Computed values

tetragonal Ba2RuN2 (I4/mmm), Lu_Ba, 1 in 10; r2SCAN; ΔE_sub -0.54 eV
tetragonal Sr2RuPt3Ge4 (P-4m2), Au_Pt (4-fold site), 1 in 9; PET-OMat-S (machine-learned potential); ΔE_sub 1.13 eV